compound & symmetry & system & method & result & measured \\
\hline
FeGe2 & I4/mcm & - & r2SCAN meta-GGA & lattice constant a 5.926 Å; lattice constant c 4.910 Å & a = 5.911, c = 4.951 Å (CuAl2 type) \\
AlB2-type YB2 & P6/mmm & Nb substituting for Y, 1 in 18 & r2SCAN meta-GGA & lattice constant a 3.283 Å; lattice constant c 3.838 Å; mean distance from the doped site to its 12 nearest neighbours 2.628 Å; change in volume per atom -1.667 % & - \\